compound & symmetry & case & method & remark & isotropic ¹⁴N hyperfine coupling a [MHz] & axial ¹⁴N hyperfine coupling b (A∥ = a + 2b) [MHz] & quadrupole coupling eQVzz/h of ¹⁴N [MHz] & net spin on the atom (in its Voronoi cell) [electrons] \\
\hline
beta-trisilicon tetranitride & P6₃/m, hexagonal & Si-on-N antisite, charge 0, spin 1/2, on the N site with 3 Si at a mean 1.73 Å, about C3h symmetry, nucleus: N with 3 Si at 1.76 Å, 2.83 Å from the atom with the most spin, mean of 2 alike & PBEsol on HSE06 geometries & this charge is never the stable one & 20.4 & 4.55 & -2.00 & 0.100 \\